First-principles data

r2SCAN+rVV10 on rescaled rev-vdW-DF2 geometries predicts that a substitutional Ti impurity at a lattice site 4.6 Å beneath the (110) surface of Ta (remark: the same calculation in rev-vdW-DF2 missed its lab check on pure metals) has an energy to replace one tantalum atom with titanium using the elemental solids as reservoirs of 0.17 eV.
RPBE on rescaled rev-vdW-DF2 geometries gives W substituting for one Mo atom at a depth of 1.5 Å in Si-terminated Mo3Si(110) (remark: the same calculation in rev-vdW-DF2 missed its lab check on pure metals) an energy to replace one molybdenum atom with tungsten using the elemental solids as reservoirs of 0.31 eV and a segregation energy relative to the equivalent site 4.1 Å below the surface (negative if this site is favored) of -0.04 eV.
rev-vdW-DF2 predicts that Ge in place of one Mo atom 4.6 Å below the Si-terminated hexagonal MoSi2(10-11) surface (remark: this method missed its lab check on pure metals) has an energy to replace one molybdenum atom with germanium using the elemental solids as reservoirs of 4.52 eV.
BEEF-vdW on rescaled rev-vdW-DF2 geometries gives a substitutional Ti impurity at a lattice site 1.8 Å beneath the (100) surface of Cu (remark: the same calculation in rev-vdW-DF2 missed its lab check on pure metals) an energy to replace one copper atom with titanium using the elemental solids as reservoirs of 0.09 eV and a segregation energy relative to the equivalent site 5.4 Å below the surface (negative if this site is favored) of -0.07 eV.